Computed values

| compound | space group | case | theory | remark | rigid ΔW_sep per Ta atom (doped minus pure crystal) [eV] | ideal cleavage strength (rigid separation, estimated at the opening where the r2SCAN stress peaks) [GPa] | relative change in cohesive strength vs. the pure crystal (estimated at the r2SCAN peak-stress separation) [%] |
|---|---|---|---|---|---|---|---|
| cubic rhodium metal | #225 | decohesion at a (111) layer of tantalum atoms substituting for rhodium, 4.0 Ta per nm² or 1 per 4 primitive cells of the plane, neutral cell, cut between atomic planes 2.19 Å apart | r²SCAN+rVV10 on r²SCAN geometries | not checked against measurements; r2SCAN probably overstates the clean faces' magnetism | 0.57 | 38.6 | 4.1 |